1. ZnCuGd (space group Pnma): PBE density 8.18 g/cm³, energy above competing phases -7 meV/atom, cohesive energy 3.10 eV/atom, states at Fermi level 0.61 per eV per atom